Calculated properties

Formula  Symmetry  System  Theory  Remark  Result
cadmium monoxide  #131  -  r²SCAN  -  mean nearest-neighbor separation 2.219 Å; a-axis length 3.309 Å; length of lattice vector c 5.913 Å; average Cd-site bond length (4 nearest neighbors) 2.219 Å
MgHfN2 (magnesium hafnium nitride)  #156  -1.5% biaxial strain in the (11-20) plane, other dimensions held  HSE  -  mean nearest-neighbor separation 2.044 Å; shortest Mg–X distance (X in the first shell) 1.980 Å; d_max from Mg to its first coordination shell 2.133 Å
Ta4Al23  P63/mmc  on the lattice of V4Al23  r²SCAN  -  mean nearest-neighbor separation 2.645 Å; average Ta-site bond length (12 nearest neighbors) 2.701 Å
intermetallic Ag4NiIn3  #10  +3% biaxial strain in the (100) plane, other dimensions held  r²SCAN  -  mean nearest-neighbor separation 2.811 Å; shortest Ag–X distance (X in the first shell) 2.921 Å; d_max from Ag to its first coordination shell 3.925 Å
HfCoNi4  F-43m  on the lattice of HfPtNi4  GGA-PBEsol  -  mean nearest-neighbor separation 2.481 Å; average Co-site bond length (16 nearest neighbors) 2.794 Å
CdMnS2  Cm  +1% biaxial strain in the (100) plane, other dimensions held  GGA-PBEsol  -  mean nearest-neighbor separation 2.406 Å; shortest Cd–X distance (X in the first shell) 2.511 Å; d_max from Cd to its first coordination shell 2.541 Å
intermetallic W2Mo  #63  +2.4% biaxial strain in the (001) plane, other dimensions held  r²SCAN  -  mean nearest-neighbor separation 2.761 Å; shortest Mo–X distance (X in the first shell) 2.761 Å; d_max from Mo to its first coordination shell 2.809 Å
BrCl3CuGa  #1  -  GGA-PBEsol  doubtful  mean nearest-neighbor separation 2.240 Å